RPBE run on O diffusion along the coincidence interface of Rh(111) with Si-terminated 3C-SiC(111), matched at 4:3 surface cells, rotated by 30°, SiC strained by 0.7% and 0.7% (remark: the same calculation in r2SCAN missed its lab check; an idealized interface) finished: sum of migration energy along [-101] and any defect formation energy = 1.71 eV, sum of migration energy along [1-21] and any defect formation energy = 1.71 eV, activation energy in the easiest direction minus the bulk value = 0.38 eV, Qgb,min − Q_bulk + E_seg = -1.48 eV
DFT (r2SCAN) run on F diffusion along the Σ9 (221)[1-10] symmetric tilt grain boundary in fcc Ir (remark: this method missed its lab check) finished: sum of migration energy along [1-10] and any defect formation energy = 1.39 eV, sum of migration energy along [11-4] and any defect formation energy = 3.37 eV, activation energy in the easiest direction minus the bulk value = -1.55 eV, Qgb,min − Q_bulk + E_seg = -3.33 eV
DFT (r2SCAN) run on P diffusion in bulk Rh (remark: this method missed its lab check) finished: diffusion activation energy Q, including any defect formation = 2.07 eV
DFT (r2SCAN) run on lattice diffusion of Zr in Mo (remark: this method missed its lab check) finished: diffusion activation energy Q, including any defect formation = 4.34 eV
DFT (r2SCAN) run on Cu diffusing along the (20-21)[1-210] STGB of hcp Ru (remark: this method missed its lab check) finished: sum of migration energy along [1-210] and any defect formation energy = 3.10 eV, sum of migration energy along [10-1-4] and any defect formation energy = 4.41 eV, activation energy in the easiest direction minus the bulk value = -1.64 eV, Qgb,min − Q_bulk + E_seg = -2.21 eV
DFT (PBEsol) run on intergranular diffusion of B along the Σ5 (210)[001] symmetrical tilt boundary in fcc Cu (remark: the same calculation in r2SCAN missed its lab check; may depend on the cell's width) finished: sum of migration energy along [1-20] and any defect formation energy = 1.54 eV, activation energy in the easiest direction minus the bulk value = 0.09 eV, Qgb,min − Q_bulk + E_seg = -1.59 eV
DFT (PBEsol) run on F diffusion along the W Σ13(431)[-111] symmetric tilt GB (bcc) (remark: the same calculation in r2SCAN missed its lab check) finished: sum of migration energy along [-111] and any defect formation energy = 0.61 eV, sum of migration energy along [2-57] and any defect formation energy = 2.23 eV, activation energy in the easiest direction minus the bulk value = -0.43 eV, Qgb,min − Q_bulk + E_seg = -3.22 eV
DFT (PBEsol) run on diffusive transport of aluminum along the Rh(111)/TiN(111) coincidence interface (TiN terminated by N), matched at 16:13 surface cells, rotated by 13.9°, TiN strained by -0.4% and -0.4% (remark: the same calculation in r2SCAN missed its lab check; an idealized interface) finished: sum of migration energy along [-101] and any defect formation energy = 2.24 eV, sum of migration energy along [1-21] and any defect formation energy = 2.24 eV, activation energy in the easiest direction minus the bulk value = -1.57 eV, Qgb,min − Q_bulk + E_seg = -1.77 eV
RPBE run on Mn diffusion along the coincidence interface of Cu(001) with TiN(001), matched at 13:9 surface cells, rotated by 33.7°, TiN strained by 1.5% and 1.5% (remark: the same calculation in r2SCAN missed its lab check; an idealized interface; may depend on the cell's width) finished: sum of migration energy along [110] and any defect formation energy = 1.46 eV, sum of migration energy along [-110] and any defect formation energy = 1.46 eV, activation energy in the easiest direction minus the bulk value = -0.19 eV, Qgb,min − Q_bulk + E_seg = -0.66 eV
DFT (PBEsol) run on Ni GB diffusion in fcc Al (along the Σ3(112)[1-10] STGB) (remark: the same calculation in r2SCAN missed its lab check; may depend on the cell's width) finished: sum of migration energy along [11-1] and any defect formation energy = 1.43 eV, activation energy in the easiest direction minus the bulk value = -0.90 eV, Qgb,min − Q_bulk + E_seg = -1.54 eV
DFT (r2SCAN) run on Si self-diffusion along the Σ11 (113)[1-10] symmetric tilt grain boundary in diamond-cubic Si, charge 0 (remark: not checked against measurements) finished: sum of migration energy along [1-10] and any defect formation energy = 2.90 eV, sum of migration energy along [33-2] and any defect formation energy = 2.96 eV
DFT (PBEsol) run on H diffusion along the Mo(110)/Ru(0001) coincidence interface, matched at 15:16 surface cells, rotated by 24.7°, Ru strained by 3% and 0.9% (remark: the same calculation in r2SCAN missed its lab check; an idealized interface) finished: sum of migration energy along [-111] and any defect formation energy = 0.55 eV, sum of migration energy along [1-12] and any defect formation energy = 0.55 eV, activation energy in the easiest direction minus the bulk value = 0.39 eV, Qgb,min − Q_bulk + E_seg = -0.17 eV